Calculated properties

With rVV10, we obtain for C18H10F3NO6S4 [P-1] (at 3 GPa) (remark: doubtful) a CBM effective mass of 6.18 m0.
Calculations on BiInO3 [P2/m] with DFT-PBEsol yield a CBM effective mass of 0.47 m0.
With MS-B86bl, we obtain for CB4Cl6O [R3m] (at 1.5 GPa) (remark: doubtful) a CBM effective mass of 2.11 m0.
Calculations on CaF2 [Fm-3m] (+1% strain along the [111] axis, no transverse cell relaxation) with WC yield a CBM effective mass of 0.55 m0.
Calculations on SrB2O4 [Cccm] with SCAN yield a CBM effective mass of 0.86 m0.
With OFR2, we obtain for MgGeO3 [P21/m] (at 2 GPa) a CBM effective mass of 0.37 m0.
With MS1, we obtain for Pb2ZrO4 [I4/mmm] a CBM effective mass of 0.40 m0.
Calculations on CaZrPb2O6 [P4mm] with SCAN yield a CBM effective mass of 0.29 m0.
Calculations on Mg2CdS2Te [Cmc2_1] with DFT-r2SCAN yield a CBM effective mass of 0.23 m0.
With r²SCAN+D3(BJ), we obtain for C18H12N4 [P-1] (at 2 GPa) a CBM effective mass of 0.74 m0.
With AK13, we obtain for ordered AuAlSe0.5S1.5 [C2] (constrained to the Ag2Al2SeS3 lattice) a CBM effective mass of 0.80 m0.
With DFT-PBEsol, we obtain for CaOF [C2/m] (+3.6% biaxial strain in the (001) plane) a CBM effective mass of 1.24 m0.
With r²SCAN+D3(BJ), we obtain for ordered In0.125Ga0.875Te0.375Se0.625 [P3m1] a CBM effective mass of 0.13 m0.
With r²SCAN+D3(BJ), we obtain for C2H9N4O4As [Cc] (constrained to the C2H9N4O4P lattice) (remark: doubtful) a CBM effective mass of 3.50 m0.
With DFT-HSE06, we obtain for Mg2SiO4 [P-3m1] (-2.4% biaxial strain in the (0001) plane, other dimensions held) a CBM effective mass of 0.42 m0.
Experiment gives In2O3 (Ia-3) an electron mass of 0.3 m_e (density-of-states). Calculations on In2O3 [C2/m] with DFT-r2SCAN yield a CBM effective mass of 0.16 m0.
Calculations on t-HfO2 (under uniaxial strain of +1.6% in the [110] direction) with DFT-r2SCAN (remark: doubtful: the result may have an error that comes from the set-up or the analysis) yield a CBM effective mass of 0.85 m0.
With r²SCAN+D3(BJ), we obtain for ordered Zr0.5Hf0.5S1.5Se0.5 [Cm] (remark: doubtful) a CBM effective mass of 0.62 m0.
With DFT-HSE06, we obtain for ordered Al0.5Ga0.5N [P3m1] a CBM effective mass of 0.26 m0.
With DFT-r2SCAN, we obtain for ordered RbSr0.5Ca0.5As0.5P0.5 [Pm] (under uniaxial strain of +1.5% in the [100] direction) a CBM effective mass of 0.27 m0.
With optB86b-vdW, we obtain for Rb3CoH6 [Fm-3m] a CBM effective mass of 0.71 m0.
Calculations on MgO [Pm-3m] (at 8 GPa) with LMBJ yield a CBM effective mass of 0.39 m0.
With DFT-PBEsol, we obtain for ordered ZrRhSb0.25As0.75 [P-43m] (under uniaxial strain of -0.75% in the [001] direction) (remark: doubtful) a CBM effective mass of 0.32 m0.
With DFT-HSE06, we obtain for Ag2ZnSiTe4 [I-4] a CBM effective mass of 0.13 m0.
Calculations on C11H12FIN4O3 [P1] with rVV10 yield a CBM effective mass of 1.94 m0.
Calculations on In3Al3P2As4 [P3m1] with PBEsol+D3(BJ) yield a CBM effective mass of 0.07 m0.
Calculations on CsTlPdSe2 [Imm2] with DFT-PBEsol yield a CBM effective mass of 0.55 m0.
With SCC-DFTB+LJ (tight binding), we obtain for C10H6S2 [P-1] (remark: doubtful) a CBM effective mass of 7.17 m0.
With DFT-r2SCAN, we obtain for C7H5P [Pc] a CBM effective mass of 2.35 m0.
Calculations on CsRb2Ag3As2 [R-3m] with DFT-r2SCAN yield a CBM effective mass of 0.32 m0.
When unstrained CdSe (wurtzite, P63mc) is measured, the electron mass is 0.13 m_e (300 K). With optB88-vdW, we obtain for wurtzite CdSe (under uniaxial strain of +1.2% in the [1-100] direction) a CBM effective mass of 0.05 m0.
Calculations on C6H2B2Cl2Se4 [P-1] with rVV10 yield a CBM effective mass of 1.13 m0.